AuV₂Ti [P4₂/mmc] by r2SCAN -> EFG V_zz (Au) -2.72 ×10²¹ V/m², quadrupole asymmetry parameter for gold 0.71, abs(C_Q) for Au 36.0 MHz, Au NQR frequency ν_NQR (highest line) 19.4 MHz
IrFeZr₄ [I422] by r2SCAN -> EFG V_zz (Ir) -17.9 ×10²¹ V/m², quadrupole asymmetry parameter for iridium 0.00, abs(C_Q) for Ir 354 MHz, Ir NQR frequency ν_NQR (highest line) 177 MHz
Au₂PbF₈ [I422] by r2SCAN -> EFG V_zz (Pb) -0.55 ×10²¹ V/m², EFG V_zz (Au) -22.0 ×10²¹ V/m², quadrupole asymmetry parameter for gold 0.04, abs(C_Q) for Au 291 MHz, Au NQR frequency ν_NQR (highest line) 145 MHz
Y5Ag4Au [P4/mmm] by r2SCAN -> EFG V_zz (Au) -4.17 ×10²¹ V/m², quadrupole asymmetry parameter for gold 0.00, abs(C_Q) for Au 55.1 MHz, Au NQR frequency ν_NQR (highest line) 27.6 MHz
Pt₂RhSr₈ [C2/m] by r2SCAN -> EFG V_zz (Pt) -4.48 ×10²¹ V/m², quadrupole asymmetry parameter for platinum 0.40
In₂AuNi [P-3m1] by r2SCAN -> EFG V_zz (Au) -38.1 ×10²¹ V/m², quadrupole asymmetry parameter for gold 0.00
IrZr₂Si₂ [C2/m] by r2SCAN -> EFG V_zz (Ir) 12.5 ×10²¹ V/m², quadrupole asymmetry parameter for iridium 0.66, abs(C_Q) for Ir 247 MHz, Ir NQR frequency ν_NQR (highest line) 132 MHz
Fe₂HgCl₆ [P2₁/c] by r2SCAN+U+rVV10 -> EFG V_zz (Hg) -53.6 ×10²¹ V/m², quadrupole asymmetry parameter for mercury 0.35, abs(C_Q) for Hg 502 MHz, Hg NQR frequency ν_NQR (highest line) 256 MHz
Zn₃PtRh₂Mg₃ [P-62m] by r2SCAN -> EFG V_zz (Pt) -17.8 ×10²¹ V/m², quadrupole asymmetry parameter for platinum 0.00
ZnLa₅Si₂ [I4/mcm] by r2SCAN -> EFG V_zz (Zn) 0.52 ×10²¹ V/m², quadrupole asymmetry parameter for zinc 0.00, abs(C_Q) for Zn 1.53 MHz, Zn NQR frequency ν_NQR (highest line) 0.460 MHz
Ga₄IrFeY₂ [Amm2] by r2SCAN -> EFG V_zz (Ir) 13.6 ×10²¹ V/m², quadrupole asymmetry parameter for iridium 0.63, abs(C_Q) for Ir 269 MHz, Ir NQR frequency ν_NQR (highest line) 143 MHz
Ir₂RhNi₃ [Fddd] by r2SCAN -> EFG V_zz (Rh) -0.42 ×10²¹ V/m², quadrupole asymmetry parameter for rhodium 0.16, EFG V_zz (Ir) -0.63 ×10²¹ V/m², quadrupole asymmetry parameter for iridium 0.97, abs(C_Q) for Ir 12.4 MHz, Ir NQR frequency ν_NQR (highest line) 7.10 MHz
Al₁₀Os₂Yb [Cmcm] by r2SCAN -> EFG V_zz (Os) 7.10 ×10²¹ V/m², quadrupole asymmetry parameter for osmium 0.27, abs(C_Q) for Os 148 MHz, Os NQR frequency ν_NQR (highest line) 74.8 MHz
NiHgBaF₆ [P-31c] by r2SCAN+U -> EFG V_zz (Hg) 11.5 ×10²¹ V/m², quadrupole asymmetry parameter for mercury 0.00
RhCa₃Ba [Pmma] by r2SCAN -> EFG V_zz (Ba) -2.23 ×10²¹ V/m², quadrupole asymmetry parameter for barium 0.32, abs(C_Q) for Ba 12.7 MHz, Ba NQR frequency ν_NQR (highest line) 6.46 MHz, EFG V_zz (Rh) -7.76 ×10²¹ V/m², quadrupole asymmetry parameter for rhodium 0.42
AuPtNi₂Sc₄ [R-3m] by r2SCAN -> EFG V_zz (Au) -1.46 ×10²¹ V/m², quadrupole asymmetry parameter for gold 0.00, abs(C_Q) for Au 19.3 MHz, Au NQR frequency ν_NQR (highest line) 9.67 MHz
HgAg₂SeBr₂ [Cmc2₁] by r2SCAN+rVV10 -> EFG V_zz (Hg) -57.1 ×10²¹ V/m², quadrupole asymmetry parameter for mercury 0.17, abs(C_Q) for Hg 534 MHz, Hg NQR frequency ν_NQR (highest line) 268 MHz
PtPd₂Ti₂ [Cmcm] by r2SCAN -> EFG V_zz (Pt) -8.63 ×10²¹ V/m², quadrupole asymmetry parameter for platinum 0.84
Al₅PtCa [P4/mmm] by r2SCAN -> EFG V_zz (Pt) 5.25 ×10²¹ V/m², quadrupole asymmetry parameter for platinum 0.00
Zn₃PtRh₂Zr₃ [P-62m] by r2SCAN -> EFG V_zz (Pt) 13.7 ×10²¹ V/m², quadrupole asymmetry parameter for platinum 0.00
IrRuTi₂ [P4/mmm] by r2SCAN -> EFG V_zz (Ir) -10.8 ×10²¹ V/m², quadrupole asymmetry parameter for iridium 0.00, abs(C_Q) for Ir 213 MHz, Ir NQR frequency ν_NQR (highest line) 107 MHz
Ir₂AgF₁₁ [I4/mcm] by r2SCAN -> EFG V_zz (Ir) 0.74 ×10²¹ V/m², quadrupole asymmetry parameter for iridium 0.30, abs(C_Q) for Ir 14.6 MHz, Ir NQR frequency ν_NQR (highest line) 7.39 MHz
Ga₉Pt₂Ho₃ [Immm] by r2SCAN -> EFG V_zz (Pt) -1.24 ×10²¹ V/m², quadrupole asymmetry parameter for platinum 0.44
Ga₄Ir₂Sc [R-3m] by r2SCAN -> EFG V_zz (Ir) 10.3 ×10²¹ V/m², quadrupole asymmetry parameter for iridium 0.00
Au₂PtSr₆ [P2₁/c] by r2SCAN -> EFG V_zz (Pt) -5.33 ×10²¹ V/m², quadrupole asymmetry parameter for platinum 0.22, EFG V_zz (Au) -8.11 ×10²¹ V/m², quadrupole asymmetry parameter for gold 0.49, abs(C_Q) for Au 107 MHz, Au NQR frequency ν_NQR (highest line) 55.7 MHz
AuMgSr [P4/nmm] by r2SCAN -> EFG V_zz (Au) -5.06 ×10²¹ V/m², quadrupole asymmetry parameter for gold 0.00, abs(C_Q) for Au 66.9 MHz, Au NQR frequency ν_NQR (highest line) 33.5 MHz
NiLa₅ [Cmcm] by r2SCAN -> EFG V_zz (Ni) 5.67 ×10²¹ V/m², quadrupole asymmetry parameter for nickel 0.02, abs(C_Q) for Ni 22.2 MHz, Ni NQR frequency ν_NQR (highest line) 11.1 MHz
Au₂PtBa₆ [P2₁/c] by r2SCAN -> EFG V_zz (Pt) -6.73 ×10²¹ V/m², quadrupole asymmetry parameter for platinum 0.74, EFG V_zz (Au) -11.5 ×10²¹ V/m², quadrupole asymmetry parameter for gold 0.03, abs(C_Q) for Au 153 MHz, Au NQR frequency ν_NQR (highest line) 76.4 MHz
Ti6IrPt5 [C2/m] by r2SCAN -> EFG V_zz (Ir) 5.44 ×10²¹ V/m², quadrupole asymmetry parameter for iridium 0.31, abs(C_Q) for Ir 107 MHz, Ir NQR frequency ν_NQR (highest line) 54.5 MHz
HgAg₂ICl₃ [Cm] by r2SCAN+rVV10 -> EFG V_zz (Hg) -35.9 ×10²¹ V/m², quadrupole asymmetry parameter for mercury 0.03, abs(C_Q) for Hg 336 MHz, Hg NQR frequency ν_NQR (highest line) 168 MHz
PtYCa₂Sr [P4/mmm] by r2SCAN -> EFG V_zz (Pt) 30.0 ×10²¹ V/m², quadrupole asymmetry parameter for platinum 0.00
AuAgSc₂ [P4/mmm] by r2SCAN -> EFG V_zz (Au) 6.56 ×10²¹ V/m², quadrupole asymmetry parameter for gold 0.00, abs(C_Q) for Au 86.8 MHz, Au NQR frequency ν_NQR (highest line) 43.4 MHz